Calculated properties

Formula; System; Method; Remark; Result
a-Si₃N₄ surface bearing 4.3 NH₂ groups and 4.3 NH groups per nm²; "reaction [CH3O3S]* + Mo(CO)6 → [CH3O3S]Mo(CO)5* + CO at a full inhibitor layer of methanesulfonic acid (bound by MeSO3H + NH2* → CH3SO3* + NH3; 3.4 per nm²), less one molecule per cell,, 1.16 nm² cell, gas at 10 Pa"; transition-state theory on ωB97M-V//r2SCAN+rVV10; "not checked against measurements; its edge-sharing tetrahedra may be unusually reactive; one patch of a glass that a learned potential made; the slab has a lower form; with estimated vibrations"; "log10 of the net rate per site in s⁻¹, ignoring competing reactions (150 °C) -10.1; log10 of the net rate per site in s⁻¹, ignoring competing reactions (250 °C) -8.1; log10 of the net rate per site in s⁻¹, ignoring competing reactions (350 °C) -6.7"
Cu (111), bare; "reaction HfCp2Cl2 → Hf(C5H5)2Cl* + Cl* (HfCp2Cl2 = dichlorobis(cyclopentadienyl)hafnium) at a full inhibitor layer of acetic acid (bound by AcOH → C2H3O2* + ½ H2; 6.7 per nm²), less one molecule per cell,, 1.48 nm² cell, gas at 10 Pa"; transition-state theory on rev-vdW-DF2//r2SCAN+rVV10; "not checked against measurements; a product has no bond to the surface, and might desorb; the inhibitors move aside, over an unknown barrier; the product can fall back, so it assumes a further step that takes 1 s; with estimated vibrations"; "log10 of the net rate per site in s⁻¹, ignoring competing reactions (150 °C) -24.8; log10 of the net rate per site in s⁻¹, ignoring competing reactions (250 °C) -22.6; log10 of the net rate per site in s⁻¹, ignoring competing reactions (350 °C) -21.1"
bare W(110); "reaction Ru(tmm)(CO)3 → C7H5O3Ru* + H* (by C-H scission; Ru(tmm)(CO)3 = tricarbonyl(trimethylenemethane)ruthenium) at a full inhibitor layer of acetic acid (bound by AcOH → C2H3O2* + ½ H2; 7.4 per nm²), less one molecule per cell,, 1.48 nm² cell, gas at 10 Pa"; transition-state theory on optB88-vdW//r2SCAN+rVV10; "not checked against measurements; a lower path may exist; assumes that the H is carried off; with estimated vibrations"; "log10 of the net rate per site in s⁻¹, ignoring competing reactions (150 °C) -34.1; log10 of the net rate per site in s⁻¹, ignoring competing reactions (250 °C) -28.3; log10 of the net rate per site in s⁻¹, ignoring competing reactions (350 °C) -24.3"
clean C54-TiSi₂(001); "reaction BuSH → C4H9S* + H* (by C-H scission; BuSH = butanethiol), 1.57 nm² cell, gas at 10 Pa"; transition-state theory on optB88-vdW//r2SCAN+rVV10; "r2SCAN+rVV10 missed its lab check on sticking probabilities; assumes that the H is carried off; other bonds change too; the slab has a lower form; with estimated vibrations"; "log10 of the net rate per site in s⁻¹, ignoring competing reactions (150 °C) 1.3; log10 of the net rate per site in s⁻¹, ignoring competing reactions (250 °C) 2.8; log10 of the net rate per site in s⁻¹, ignoring competing reactions (350 °C) 2.3; log10 of the net rate per site in s⁻¹, ignoring competing reactions (450 °C) 1.9"
amorphous Si2N2O with 1.7 NH2, 3.4 OH and 3.4 NH per nm²; reaction N-H* + Ge2H6 → N-GeH3* + GeH4, 1.18 nm² cell, gas at 10 Pa; transition-state theory on r2SCAN+rVV10; "this method missed its lab check on sticking probabilities; a higher saddle may lie on the way; an approximate top, which may be no true saddle; its edge-sharing tetrahedra may be unusually reactive; one patch of a glass that a learned potential made; the slab has a lower form; with estimated vibrations"; "log10 of the net rate per site in s⁻¹, ignoring competing reactions (150 °C) -16.0; log10 of the net rate per site in s⁻¹, ignoring competing reactions (250 °C) -13.0; log10 of the net rate per site in s⁻¹, ignoring competing reactions (350 °C) -10.9; log10 of the net rate per site in s⁻¹, ignoring competing reactions (450 °C) -9.4"
amorphous HfO₂ with 6.7×10¹⁴ OH/cm²; reaction Ru(chd)(CO)3 → Ru(chd)(CO)2* + CO (Ru(chd)(CO)3 = tricarbonyl(1,3-cyclohexadiene)ruthenium), 1.19 nm² cell, gas at 10 Pa; transition-state theory on r2SCAN+rVV10; "this method missed its lab check on sticking probabilities; one patch of a glass that a learned potential made"; "log10 of the net rate per site in s⁻¹, ignoring competing reactions (150 °C) -6.6; log10 of the net rate per site in s⁻¹, ignoring competing reactions (250 °C) -5.6; log10 of the net rate per site in s⁻¹, ignoring competing reactions (350 °C) -4.9; log10 of the net rate per site in s⁻¹, ignoring competing reactions (450 °C) -4.3"
amorphous WO₃ with 4.1 OH/nm² (model of the native oxide on W); reaction Hf(MeCp)2Me2 → Hf(MeCp)2Me* + Me* (Hf(MeCp)2Me2 = dimethylbis(methylcyclopentadienyl)hafnium), 1.46 nm² cell, gas at 10 Pa; transition-state theory on optB88-vdW//r2SCAN+rVV10; "r2SCAN+rVV10 missed its lab check on sticking probabilities; one patch of a glass that a learned potential made; the product can fall back, so it assumes a further step that takes 1 s; with estimated vibrations"; "log10 of the net rate per site in s⁻¹, ignoring competing reactions (150 °C) 2.1; log10 of the net rate per site in s⁻¹, ignoring competing reactions (250 °C) -0.6; log10 of the net rate per site in s⁻¹, ignoring competing reactions (350 °C) -2.9; log10 of the net rate per site in s⁻¹, ignoring competing reactions (450 °C) -4.6"
amorphous SiO2 with 4.1 OH per nm²; "reaction O-H* + HfCp(NMe2)3 → O-Hf(C5H5)(NMe2)2* + HNMe2 (HfCp(NMe2)3 = (cyclopentadienyl)tris(dimethylamido)hafnium) at a full inhibitor layer of trimethoxy(propyl)silane (bound by Si(nPr)(OMe)3 + H* → SiC5H13O2* + CH4O; 2.8 per nm²), less one molecule per cell,, 1.45 nm² cell, gas at 10 Pa"; transition-state theory on rev-vdW-DF2//r2SCAN+rVV10; "not checked against measurements; from a constrained structure, not a true saddle; one patch of a glass that a learned potential made; the slab has a lower form; the top may be a constrained point on the way into the layer; with estimated vibrations"; "log10 of the net rate per site in s⁻¹, ignoring competing reactions (150 °C) -12.0; log10 of the net rate per site in s⁻¹, ignoring competing reactions (250 °C) -10.7; log10 of the net rate per site in s⁻¹, ignoring competing reactions (350 °C) -9.8"